First-principles data

C₂Cl₄F₂ [No. 62], element: C, site: C2 by BSE on r²SCAN -> depth of the C K edge's first peak under the conduction band by the Bethe-Salpeter equation 5.1 eV, linear dichroism of the C K edge 13.40 Mb